Computed values

Crystal  Space group  Case  Functional  Result
InGa3C6N12  R3  -  DFT (PBEsol)  average volume per atom 12.1 Å3/atom
cubic ScAu2In (110) surface  Fm-3m, No. 225  9.5-Å-thick slab  DFT (PBEsol)  E_vac − EF 4.24 eV